Simulation summary

orthorhombic BaO3Zn2 in Immm by rigid-ion Morse (force field) (remark: doubtful: it relaxed to a cell whose proportions differ from the given one's by over 8%; without LO-TO splitting) => maximum zone-center phonon frequency (no LO-TO splitting) 644 cm-1
monoclinic ordered AgInS1.5Te0.5 in C2 by r2SCAN (remark: without LO-TO splitting) => maximum zone-center phonon frequency (no LO-TO splitting) 308 cm-1